Computed values

Crystal & System & Method & Remark & Core-level Hf 4f binding-energy shift (relative to the mean line inside the monoclinic HfO2 without the defect) [eV] & Initial-state part of the Hf 4f shift (relative to the mean line inside the monoclinic HfO2 without the defect) [eV] & Final-state (screening) part of the Hf 4f shift (relative to the mean line inside the monoclinic HfO2 without the defect) [eV] \\
\hline
HfO$_2$ (monoclinic, (001) orientation) on SiO$_2$ (amorphous) & Hf atom (bonded to 7 O at 2.06 to 2.25 Å; 2.7 Å from the defect's centre; 4.1 Å into the monoclinic HfO2 from the interface) at interstitial H (charge +1; 5.6 Å into the monoclinic HfO2 from the interface) in a stack & PBEsol ΔSCF on HSE06 geometries & atoms' shifts narrowly missed their lab check; one small model of the interface; the frozen core made Hf's shifts 21% too large in test molecules & 0.40 & 0.38 & 0.02 \\